Calculated properties

* amorphous InGaZnO₄ quenched at 270 K/ps, O atom (bonded to 2 In and 2 Zn; 3.53 Å from the defect) at interstitial H (charge +1; as a hydroxyl; nearest metals Zn at 2.5 Å, In at 2.8 Å, In at 2.8 Å, Ga at 3.0 Å and In at 3.1 Å): HSE06 on r2SCAN geometries (remark: such values missed their lab check; a learned potential made the glass) oxygen-17 quadrupolar coupling C_Q 3.23 MHz